Computed values

- Ru2Al3 [I4/mmm], Sc dissolved, rich limits set by the pure elements or spontaneous vacancies, ignoring other compounds: r2SCAN (remark: this method missed its lab check; this route is in doubt) equilibrium E_a for Ru-vacancy-assisted diffusion from the ground-state site, Ru-rich 7.93 eV, Q (V_Al mechanism, equilibrium, Ru-rich, from the most stable site) 3.23 eV, Q (V_Ru mechanism, equilibrium, Al-rich, from the most stable site) 3.42 eV, equilibrium E_a for Al-vacancy-assisted diffusion from the ground-state site, Al-rich 5.10 eV
- bare Mo(110), ordered monolayer of the carboxylic acid C12H25NO2 (R-COOH → RCOO* + ½ H2, R = 11-aminoundecyl), 3.58 molecules per nm², 1 per cell: rev-vdW-DF2 (remark: this kind of calculation missed its lab check; such changes were mostly too negative; a carboxylate has bent over, and binds through its carbon too) work function change upon coating -1.76 eV
- aqueous cleavage of the Si-O bond of Si(OH)F2-OH by F⁻ with NH4⁺, 3 further explicit waters, etchant at 1 mol/L, its parts already together, associative path: ωB97M-V/SMD//B3LYP-D4 (remark: this method missed its lab check; in ωB97M-V/SMD it lies below a neighboring minimum, so is no barrier from that side) Gibbs energy ΔG at 25 °C of transition state 2 (2 hydrogen transfers) referenced to infinitely separated reactants 28.5 kJ mol⁻¹
- bixbyite In2O3 [Ia-3], Sn on In's site next to Zn on In's site, charge +1, spin 1/2, on the In site with 6 O at a mean 2.19 Å and the In site with 6 O at a mean 2.19 Å, about C1 symmetry, nucleus: In with 6 O at 2.15 to 2.27 Å, 2.27 Å from the atom with the most spin: HSE06 (remark: a lower, rearranged state exists; the isotropic part lacks core polarization) Fermi contact hyperfine parameter a of ¹¹⁵In -57.5 MHz, anisotropic ¹¹⁵In hyperfine interaction constant b (A∥ = a + 2b) -1.87 MHz
- titanium-doped o-Hf0.25Zr0.75O2 (Pbcn), dopant content 3.12% of cation sites, stress-free, one quasi-random Zr24Hf7TiO64 cell: PBEsol (remark: not checked against measurements) pseudocubic short-axis length 4.957 angstrom, intermediate pseudo-cubic cell parameter 5.185 angstrom, longest pseudocubic axis 5.672 angstrom
- α-cristobalite SiO2(101) with a single-silanol density of 4.9 nm⁻², band of the bend of OH bonded to Si (mixed with the Si-O stretch of OH bonded to Si; the 3rd highest in wavenumber of 4 such; one mode per cell) at the reacting site after the step O-H* + Si(nPr)(OMe)3 → O-Si(nPr)(OMe)2* + MeOH, 1.6 nm² cell: rev-vdW-DF2 (remark: such values missed their lab check in r2SCAN+rVV10; the product may have lower forms) ω_harm 910 cm⁻¹
- near-interface Hf-O bond (regular, non-defective) in the HfO2/Ge(001) stack, 1.8 Å into the amorphous HfO2 from interface 1, the upper (001) face of Ge against HfO2, total charge 0, reaction: among the atoms of Hf-O + H2O, a step that breaks Ge-Ge, O-Hf, O-Hf, Hf-O and O-H and forms Ge-O, Hf-O, Hf-O and O-H: r2SCAN (remark: one path at one site in one model; an end point may not be fully relaxed; the path dips below its start; not checked against measurements) reaction energy -0.86 eV
- bare W(110), Ti atom (in ClTi; bonded to Cl, and to 4 W of the surface) of the adsorbed product of the step TiCl2* → TiCl* + Cl* (earlier: TiCl4 dissociates at its bond to Cl, then the fragment gives Cl to the face), coverage 0.88 per nm²: RPBE ΔSCF on r²SCAN+rVV10 geometries (remark: not checked against measurements; the product may have lower forms; less sure for a transition metal in a compound) Ti 2p3/2 BE shift from Ti with 4 bonded Cl neighbors in TiCl4 vapor (WF of the adsorbate-free surface added) -6.04 eV
- bare C54-TiSi2(001), N atom (in C6H18N3Ti; bonded to 2 C and Ti) of reacted TiCp(NMe2)3 (split into C6H18N3Ti (on Si and Ti) and C5H5 (on Ti)), coverage 0.64 per nm²: r²SCAN on r²SCAN+rVV10 geometries (remark: the thin slab distorts; the surface is metastable, as it has a lower form; other products may be lower; a charge-transfer final state, so the main line may lie higher) Q_Bader of N (final state, incl. core-hole charge) -1.18 e, increase in the adsorbate's Bader electron population with the core hole (an overestimate of the charge transfer) 0.79
- bare anatase TiO2(101), ordered monolayer of the carboxylic acid C9H18O2 (R-COOH → RCOO* + H*, R = octyl, H* on a surface anion), 3.45 molecules per nm², 2 per cell: BEEF-vdW on rev-vdW-DF2 geometries (remark: this kind of calculation missed its lab check; such changes were mostly too negative) coating-induced work function change Δφ from the vacuum level shift under flat-band conditions -1.15 eV
- α-quartz germania [P3_121], Rh incorporated on the Ge sublattice: DD-RSH-CAM nearest-neighbor Rh-O distance (charge state +5) 1.71 angstrom, off-center displacement of Rh (charge state +5) 1.99 angstrom, nearest-neighbor Rh-O distance (charge state +4) 1.82 angstrom, off-center displacement of Rh (charge state +4) 1.99 angstrom, nearest-neighbor Rh-O distance (charge state +1) 1.75 angstrom, off-center displacement of Rh (charge state +1) 0.27 angstrom
- fragmentation of adsorbed AlH(CH3) into AlH and CH3 adspecies on Al-terminated NiAl(100): rev-vdW-DF2 (remark: this method missed its lab check) activation energy (E_a) relative to the adsorbed reactant state 0.72 eV
- O vacancy close to the GaN(0001)/HfO2 interface, 3.9 Å into the amorphous HfO2 from interface 2, the N face, (000-1), of GaN against HfO2, at a site bonded to 4 Hf: r2SCAN (remark: one site in one model; shallow levels aren't counted; the defect moves or rebonds away from this site; a lower structure may be missing) defect charge q stable over the whole GaN bandgap 2 e
- Al8SbAs7 [F-43m], H incorporated on the As sublattice, an ordered alloy, on the 24g site with 4 Al neighbours at a mean 2.47 Å: r²SCAN with HSE06 band edges (2+/0) charge transition level above the VBM 0.63 eV, (2+/0) charge transition level below the CBM 1.02 eV
- amorphous In-Ga-Zn oxide (In:Ga:Zn = 1:4:1), Zn atom (bonded to 5 O; 3.19 Å from the defect) at an O vacancy holding one H (charge +1; as H on metal; the missing O was bonded to 1 In, 2 Ga and 1 Zn; nearest metals Ga at 1.8 Å, In at 2.3 Å, Ga at 2.8 Å, Zn at 2.9 Å and Zn at 3.2 Å): r2SCAN (remark: not checked against measurements; a learned potential made the glass; without the cell's charged background, about 0.2 eV higher per unit of positive charge; with the core hole its sign may differ) Zn 1s binding energy shift in the initial-state approximation, relative to the Zn mean in the pristine film 0.16 eV, Zn 1s BE shift (initial state only, same atom, defective minus pristine) 0.07 eV
- C [Fd-3m], Be on C's site next to a vacancy of C, in its lowest form at each charge: HSE06 relaxation volume for q = -1, E_F at the VBM 0.8 Å³, V_rel (q = -1, E_F = CBM) -0.1 Å³, lowest (most negative or least positive) strain derivative of the formation energy among defect orientations, (001) biaxial tension, charge state -1, Fermi level at the valence band maximum -53 meV/%, upper bound over defect orientations of the formation energy change per unit tensile biaxial strain in the (001) plane, charge -1, Fermi level at VBM -18 meV/%, strain derivative of the defect formation energy for uniaxial stress along [110] (tensile strain positive), charge state -1, E_F at the VBM, minimum over defect orientations -140 meV/%, upper limit over orientations of the formation energy vs. tensile strain slope, uniaxial stress along [110], charge -1, Fermi energy at the valence band edge 87 meV/%
- wurtzite GaN [P63mc], Ge on Ga's site next to Mn on Ga's site, net spin 3 μB at charge +2 and 4 μB at charge +1: HSE06 + one-dimensional multiphonon theory (remark: the pair isn't bound at some charges; such values missed their lab check badly, and real capture can be far faster) direct NMP hole capture cross section, 300 K, charge state +1 8.9e-17 cm², direct NMP hole capture cross section, 150 K, charge state +1 2.1e-17 cm², direct NMP hole capture cross section, 450 K, charge state +1 1.6e-16 cm², hole trapping coefficient at room temperature via direct multiphonon emission, trap charge state +1 prior to capture 9e-10 cm³/s, local Arrhenius activation energy of the cross-section for capturing a hole at charge +1, near 300 K 0.04 eV
- alpha-aluminum oxide, complex formed by C incorporated on the O sublattice and Zr incorporated on the Al sublattice, charge +1, C1 symmetry, local vibrational mode: the only one: r2SCAN (remark: its lab check passed, but had no case like this; may lie within the host's longitudinal optical band) harmonic vibrational wavenumber 902 cm⁻¹, vibrational wavenumber in the harmonic approximation using a cell with 80 sites and a single k point 931 cm⁻¹, harmonic vibrational wavenumber after ¹²C → ¹³C isotopic substitution of the defect's C 886 cm⁻¹
- amorphous indium gallium zinc oxide with an atomic ratio of In:Ga:Zn = 2:3:1, O atom (neighbours Ga at 1.97 Å (which has 5 O), Ga at 2.02 Å (5 O), In at 2.29 Å (6 O), In at 2.31 Å (6 O)), defect-free, quenched sample 2, rearranged to a lower form, 1 eV broadening, energy scale calibrated to ZnO's measured peak: r²SCAN with half a core hole (remark: not checked against measurements; a learned potential made the glass) O K-edge absorption intensity at the top of peak 1 of 3 (as a cross section) 1.67 Mb, oxygen K-edge photoabsorption cross section at peak 2 of 3 0.91 Mb, absolute height of the 3rd of 3 oxygen K-edge absorption peaks 0.72 Mb
- 0.5 S-for-O substitutions per nm² on initially bare bixbyite Y2O3(111), reaction O(surface) + 1/2 S2(g) → S(surface) + 1/2 O2(g), 1.94 nm² cell: r²SCAN+rVV10 (remark: not checked against measurements) avg. reaction energy, zero to current coverage 1.32 eV
- bare β-Si3N4(10-10), B atom (in BCl2; bonded to 2 Cl, and to N of the surface) of reacted BCl3 (split into BCl2 (on N) and Cl (on Si)), coverage 0.76 per nm²: r²SCAN ΔSCF on r²SCAN+rVV10 geometries (remark: not checked against measurements; other products may be lower; less sure, as electrons probably drifted into a level that the hole pulls down) B 1s binding energy shift relative to B bonded to 3 Cl in gas-phase BCl3 -2.27 eV, core-hole screening part of the B 1s CLS relative to B coordinated to 3 Cl in an isolated BCl3 molecule -1.71 eV
- polar orthorhombic ZrO2 (space group Pca2_1) with 6.25% of the cations replaced by Al and 6.25% by Ta, clamped to the polar phase's (001) plane at 0% biaxial strain, in its own lowest orientation, one quasi-random Zr28Al2Ta2O64 cell: r²SCAN+rVV10 effective coordination number of O 3.3, average bond distance of O to its bonded neighbors 2.115 angstrom
- solid Zr(C17H29)(C7H7) (C17H29 has SMILES CC(C)(C)c1cc(C(C)(C)C)[c-](C(C)(C)C)c1, C7H7 has SMILES C1=CC=C[CH-]C=C1), molecular crystal, space group P21/c, 4 formula units per primitive cell: rev-vdW-DF2 density 1.330 g/cm^3, unit-cell length along the unique axis 20.988 angstrom
- half-reaction [GeCl2(OH)2(H2O)](aq) + 2 H⁺(aq) + 2 e⁻ ⇌ [GeCl2(H2O)](aq) + 2 H2O: ωB97M-V/SMD//B3LYP-D4 with no outer waters (remark: this method missed its lab check; the method's mean absolute error on like measurements is 0.49 V) E° vs SHE 0.03 V
- adsorbate-free AlN(10-10), ordered monolayer of the phosphonic acid C11H25O4P (R-PO(OH)2 → RPO3H* + H*, R = 11-hydroxyundecyl, H* on a surface anion), 3.24 molecules per nm², 1 per cell: rev-vdW-DF2 (remark: this kind of calculation missed its lab check; such changes were mostly too negative; protons moved, so the layer isn't quite the equation's product) coating-induced work function change Δφ from the vacuum level shift under flat-band conditions 1.24 eV
- β-ZrF4(100), reaction Zr* + 4 F* + 4 iPrOH(g) → Zr vacancy + Zr(OiPr)4(g) + 4 HF(g) at a top Zr atom (originally bonded to 6 F), 1.54 nm² cell: RPBE//r²SCAN+rVV10 (remark: r2SCAN+rVV10 missed its lab check on which materials etch) overall reaction energy, normalised to the number of atoms removed 2.87 eV
- homogeneous gas reaction RuCl4 + SiF2 → Ru(SiClF2)Cl3 (bond insertion): PW6B95-D3(BJ) on a saddle from the learned potential OrbMol-v2 (remark: not checked against measurements; DFT didn't confirm this saddle; a ground state's spin is unsure) electronic energy change from the separated reactants to the transition structure on the singlet potential energy surface -15.6 kJ mol⁻¹
- SiC (polytype 3C, space group F-43m, dopant Ti, C-site dopant occupancy 3.12%, concentration 1.5×10²¹ cm⁻³), periodic array of neutral dopants, at the undoped r2SCAN lattice, site symmetry 3m: r2SCAN (remark: not checked against measurements) lattice strain Δa/a_0 normalised by the number of dopant atoms per unit volume 4.31 Å³, computed E_g(strained) − E_g(unstrained) for the dopant-induced lattice strain alone 0.013 eV
- amorphous Ga-Zn-O with Ga:Zn = 1:1, O atom (bonded to 1 Ga and 2 Zn; 3.80 Å from the defect) at interstitial H (charge -1; as a hydroxyl; nearest metals Zn at 2.2 Å, Zn at 2.4 Å, Ga at 2.5 Å, Ga at 3.0 Å and Ga at 3.0 Å): LAK on r²SCAN geometries (remark: such values missed their lab check; a learned potential made the glass; metals trap two of the electrons; includes a lasting rearrangement of the glass) ¹⁷O quadrupolar coupling constant C_Q 5.14 MHz
- Mo3Si (trimolybdenum silicide) [Pm-3n], Ta dissolved, rich limits set by the pure elements or spontaneous vacancies, ignoring other compounds: RPBE on r²SCAN geometries (remark: not checked against measurements) equilibrium E_a for interstitial diffusion from the ground-state site, Mo-rich 8.90 eV, equilibrium E_a for interstitial diffusion from the ground-state site, Si-rich 9.31 eV
- InGaZnO4 (IGZO) [P2/m], W incorporated on the In sublattice, Ga and Zn ordered in rows, charge +2, spin 1/2, on the In site with 6 O at a mean 2.19 Å, about Ci symmetry, nucleus: O with 1 Ga at 2.03 Å, 1 W at 2.04 Å and 2 In at 2.29 to 2.30 Å, 2.04 Å from the atom with the most spin, mean of 2 alike: HSE06 (remark: sensitive to the k-mesh) isotropic ¹⁷O hyperfine constant A_iso -1.46 MHz, ¹⁷O anisotropic hfi parameter (A∥ − a)/2 -4.03 MHz, e²qQ/h for ¹⁷O 1.44 MHz, η_Q 0.84, integrated spin magnetization in the atom's Voronoi volume 0.036 electrons, site-projected net spin of p character (PAW sphere) 0.004 electrons
- rhombohedral LaAlO3 [R-3c], Co on Al's site: r2SCAN unpaired electron number in the q = +2 state 2, unpaired electron number in the q = +1 state 1, unpaired electron number in the q = 0 state 0.0, unpaired electron number in the q = -1 state 3, unpaired electron number in the q = -2 state 2, local magnetic moment on the Co atom in charge state +2, within its PAW sphere 1.37 μB